DFT results

Within HSE06, teepleite (BClH$_4$Na$_2$O$_4$) is found to have a theoretical band gap of 6.6 eV.
BiHg$_7$O$_8$ [Cm, #8] (closely spaced impurity pair) was studied in HSE06+D3(BJ) (remark: doubtful: it includes the strain energy of another functional's geometry), where its interaction energy of the pair (negative for attraction) equals -1.215 eV.